formula	symmetry	case	method	result
SnGeCSi5	P222	uniaxial strain ε = +3% along [001]	TASK	density of states N(E) averaged over approximately E_F ± 0.2 eV 0.086 states/eV per atom
AlGa2Ni4Y	R-3m	-	LDA	density of states N(E) averaged over approximately E_F ± 0.2 eV 0.481 states/eV per atom
FeBaGeO6	P312	in the BaRuGeO6 lattice	TASK	net spin moment 0.22 Bohr magnetons per atom
Pb2Sn2SSe3	P3m1	-	SOGGA11	harmonic average of the effective mass of holes over crystal directions 0.207 m0
Zn3Cd3SeTe5	P2/m	6 GPa	r2SCAN	calculated energy band gap 0.00 eV
AgW	Pm-3m	9 GPa	MACE-MPA-0 (machine-learned potential)	average volume per atom 16.0 Å^3/atom
AlMnV2	P4_2/mmc	-	PET-OMat-S (machine-learned potential)	bulk modulus K 160 GPa
In2Pd5Mg	I4/mmm	-	r2SCAN	density 9.973 g/cm³; average distance from each atom to its closest neighbor 2.743 Å; lattice parameter a 4.677 Å; c lattice constant 11.96 Å; average In-site bond length (12 nearest neighbors) 2.903 Å